- ZrAg$_2$Cl$_6$ (space group R$\bar{3}$, #148), (11$\bar{2}$0) face, d$_{slab}$ = 9.9 Å: HSE06 hybrid DFT ionization energy 7.88 eV
- W2S3Te (space group C2/m), sheet, 1 layer: r²SCAN-L (remark: doubtful) ionization energy 5.83 eV
- Hf$_4$S$_7$Se, neutral Hf monovacancy ($\mathrm{V_{Hf}}$) (site 2 of 4) in a sheet, supercell of 36 atoms: HSE12 (remark: doubtful) ionization energy 6.97 eV
- BiCuBa (space group P$\bar{6}$m2, #187), (11$\bar{2}$0) face, d$_{slab}$ = 11.6 Å: HSE06 hybrid DFT ionization energy 3.47 eV
- m-HfO$_2$, (1 0 0) face, d$_{slab}$ = 5.0 Å: HSE06 hybrid DFT ionization energy 8.36 eV
- LiCN4H2O, sheet: DFT (PBEsol) ionization energy 5.93 eV
- KHS (space group R3m, #160), (11$\bar{2}$0) face, d$_{slab}$ = 4.9 Å: DFT-LDA ionization energy 5.21 eV
- ZrSeTe (space group P6$_3$mc, #186), freestanding sheet, 3-layer slab: r²SCAN+D3(BJ) ionization energy 5.01 eV
- ReCsCl$_6$ (space group R$\bar{3}$, #148), (11$\bar{2}$0) face, d$_{slab}$ = 4.7 Å: DFT-LDA ionization energy 6.03 eV
- In$_3$PAs$_2$ (space group Imm2, #44), (1 0 0) face, d$_{slab}$ = 8.5 Å: WC ionization energy 4.99 eV
- TlCuHfS3 (space group Cmcm), (110) surface, 7.1 Å film: r2SCAN meta-GGA ionization energy 5.21 eV
- Ca2BN2Cl (space group Pnma), (001) surface, 9.0 Å film: DFT (PBEsol) ionization energy 3.18 eV
- BaAl2Ti2O8 (space group P-3), (10-11) surface, 8.2 Å film: r2SCAN meta-GGA ionization energy 6.78 eV
- TlInF3 (space group C2/m), (110) surface, 4.2 Å film: r2SCAN meta-GGA ionization energy 6.66 eV
- CrUO$_4$ (space group P2$_1$/c, #14), (0 0 1) face, d$_{slab}$ = 10.7 Å: HSE06 hybrid DFT ionization energy 5.58 eV
- VAgK$_2$Se$_4$ (space group Fddd, #70), (1 0 0) face, d$_{slab}$ = 5.9 Å: HSE06 hybrid DFT ionization energy 4.25 eV
- GeTe (space group P4/m), (001) surface, 9.9 Å film: DFT (PBEsol) ionization energy 4.92 eV
- BaZnO2 (space group Pnma), (100) surface, 6.0 Å film: HSE06 hybrid DFT ionization energy 4.05 eV
- InGa5Te3Se3, sheet: HISS (remark: doubtful) ionization energy 5.98 eV
- Li4OBr2 (space group I4/mmm), (100) surface, 3.9 Å film: DFT (PBEsol) ionization energy 5.70 eV
- PtK$_2$ (space group Fm$\bar{3}$m, #225), (3 1 1) face, d$_{slab}$ = 11.3 Å: SCAN ionization energy 2.81 eV
- Mo$_2$WSe$_6$ (space group Cm, #8), freestanding sheet, 2-layer slab: r²SCAN+D3(BJ) (remark: doubtful) ionization energy 5.23 eV
- Ca4ZnO5 (space group I4), (110) surface, 10.4 Å film: DFT-LDA ionization energy 4.00 eV
- Bi$_2$Sb$_2$S$_3$Te$_3$, freestanding sheet: HISS ionization energy 5.85 eV
- Hf$_2$SSe$_3$, freestanding sheet: HISS ionization energy 6.62 eV
- PdRb$_2$I$_6$ (space group I4/m, #87), (1 0 1) face, d$_{slab}$ = 12.7 Å: DFT (PBEsol) ionization energy 5.40 eV
- CdAt$_2$ (space group P$\bar{3}$m1, #164), freestanding sheet, 1-layer slab: TPSS ionization energy 5.81 eV
- BaCa2P2 (space group P-3m1), (10-11) surface, 10.8 Å film: vdW-DF2 ionization energy 3.57 eV
- TiCaF$_6$ (space group C2/m, #12), (1 0 0) face, d$_{slab}$ = 4.1 Å: r²SCAN+rVV10 ionization energy 9.42 eV
- Sc$_2$Se$_3$ (space group P2$_1$/m, #11), (0 1 0) face, d$_{slab}$ = 9.5 Å: r2SCAN meta-GGA ionization energy 5.88 eV
- K2CdSbH (space group P21/m), (100) surface, 7.1 Å film: DFT-LDA ionization energy 1.85 eV
- Ga2AsBi (space group I-42d), (110) surface, 19.1 Å film: EV93 ionization energy 4.06 eV